cubic indium sesquioxide, substitutional bismuth impurity at the indium site, charge +1, spin 1/2, on the In site with 6 O at a mean 2.19 Å, about C2 symmetry, nucleus: In with 6 O at 2.11 to 2.26 Å, 3.44 Å from the atom with the most spin, mean of 2 alike by DD-PBE0 on HSE06 geometries → quadrupole coupling eQVzz/h of ¹¹⁵In 154 MHz, net spin on the atom (in its Voronoi cell) -0.001 electrons